Calculated properties

compound & case & theory & remark & result \\
\hline
CoCp(CO)2 adsorbed on Si-terminated CoSi2(111) precovered with 1.3 Co(Cp) per nm² & 1.49 nm² cell & optB88-vdW//rev-vdW-DF2 & the same calculation in rev-vdW-DF2 missed its lab check on clean surfaces; an adsorbed state may be short-lived & adsorption energy ΔE$_{ads}$ (exothermic negative) -1.31 eV; change in adsorbate binding energy from the clean surface (positive = weakened, negative = strengthened) 0.02 eV \\
CH3C(CH2)CH3 adsorbed on Al-terminated Al3Ti(110) & - & RPBE//rev-vdW-DF2 & the same calculation in rev-vdW-DF2 missed its lab check & adsorption energy ΔE$_{ads}$ (exothermic negative) 0.11 eV; energy of formation from CH$_4$(g) and H$_2$(g) 3.79 eV \\
N adsorption on bare α-Al$_2$O$_3$(0001) & coverage of 0.73 nm⁻² & ωB97M-V//r²SCAN+rVV10 & not checked against measurements & adsorbate binding energy E$_b$ (more negative = stronger binding) -0.88 eV; E$_{ad}$ referenced to 0.5 N$_2$ 4.13 eV \\
atomic S adsorbed on bare cubic TaN(100), distorted & coverage of 0.65 nm⁻² & r²SCAN+rVV10 & this method missed its lab check; the thin slab distorts; the surface is metastable, as it has a lower form & adsorbate binding energy E$_b$ (more negative = stronger binding) -5.10 eV \\
CF$_3$COOH on an amorphous HfO$_2$ film surface with [OH] = 6.7 nm⁻² & undissociated, 0.84 molecules/nm² & ωB97M-V//r²SCAN+rVV10 & not checked against measurements; one small patch, and a learned potential made the glass; at best metastable, as a reacted form is lower in r2SCAN+rVV10; a bond of the surface opens & adsorbate binding energy E$_b$ (more negative = stronger binding) -1.21 eV \\
PH3 adsorbed on amorphous SiO2 with 4.1 F per nm² & coverage 0.69 per nm², intact & ωB97M-V//r²SCAN+rVV10 & not checked against measurements; one small patch, and a learned potential made the glass; the surface is metastable, as it has a lower form & adsorbate binding energy E$_b$ (more negative = stronger binding) -0.31 eV \\
SiH2(NHtBu)2 adsorbed on a free monolayer of MoS2 & undissociated, 0.72 molecules/nm² & RPBE-D3//r²SCAN+rVV10 & not checked against measurements & adsorbate binding energy E$_b$ (more negative = stronger binding) -0.73 eV \\
SiH$_4$ on the fully Si–H terminated Si(111) surface & undissociated, 0.87 molecules/nm² & HSE06-D3//r²SCAN+rVV10 & not checked against measurements & adsorbate binding energy E$_b$ (more negative = stronger binding) -0.21 eV \\
MoO$_2$(ads) on Mo(111) & - & optB88-vdW//rev-vdW-DF2 & the same calculation in rev-vdW-DF2 missed its lab check & adsorption energy ΔE$_{ads}$ (exothermic negative) -7.26 eV; E$_{form}$ (ref. Mo(s), H$_2$O(g), H$_2$(g)) -3.28 eV \\
HF/(2×1)-O/W(110) with half a monolayer of threefold-site O & undissociated, 0.88 molecules/nm² & rev-vdW-DF2 & not checked against measurements & adsorbate binding energy E$_b$ (more negative = stronger binding) -0.32 eV \\
Mo(C$_6$H$_6$)$_2$ on TiN(111) capped by 1 ML O in the N lattice sites of the next layer & undissociated, 1.08 molecules/nm² & r²SCAN+rVV10 & not checked against measurements; an idealized termination & adsorbate binding energy E$_b$ (more negative = stronger binding) -1.42 eV \\
atomic F adsorbed on hydroxylated tetragonal SrTiO3(001), SrO-ended, with 3.3 OH that bridge two Sr and 3.3 lattice OH per nm² & coverage 0.83 per nm² & ωB97M-V//r²SCAN+rVV10 & not checked against measurements; the real surface's reconstruction is left out; the surface is metastable, as it has a lower form; a bond of the surface opens & adsorbate binding energy E$_b$ (more negative = stronger binding) -2.58 eV; E$_{ad}$ referenced to 0.5 F$_2$ -1.76 eV \\